Simulation summary

PET-OMat-S (machine-learned potential) run on Pb2SnS2Te (space group Immm, #71), -4.5% biaxial strain in the (001) plane, other dimensions held finished: energy relative to the unstrained cell = 39.52 meV/atom, mean in-plane stress, positive in tension = -5.384 GPa
PBE run on half-Heusler yttrium platinum bismuth, +2% uniaxial strain along [111], other dimensions held (remark: without LO-TO splitting) finished: highest zone-center phonon = 149 cm⁻¹
PBE run on MnCuCd2 (space group P4/mmm), -1.2% biaxial strain in the (001) plane finished: lattice constant a = 3.058 Å, lattice constant c = 7.363 Å, density = 8.277 g/cm³, mean distance to the nearest neighbour = 2.811 Å, shortest distance from Mn to its first shell of neighbours = 2.900 Å, longest distance from Mn to its first shell of neighbours = 3.058 Å
PET-MAD-S 1.6 (machine-learned potential) run on AgAu3Se2 (space group R-3m, #166) finished: volume = 20.9 Å³ per atom
PBE+U run on MgNiSiO4 (space group Pnma, #62) finished: volume = 10.5 Å³ per atom
PBEsol run on WTeMo2O12 (space group Cm, #8), -1% biaxial strain in the (001) plane (remark: doubtful) finished: hole mass (harmonic mean over directions) = 1.566 m_e, energy relative to the unstrained cell = 3.803 meV/atom
MACE-MPA-0 (machine-learned potential) run on MgCo6Sn6 (space group P6/mmm, #191) finished: lowest optical phonon at the zone centre (negative if imaginary) = -35.17 cm⁻¹
revTPSS run on AuLiZn2 (space group Fm-3m, #225) finished: volume = 13.9 Å³ per atom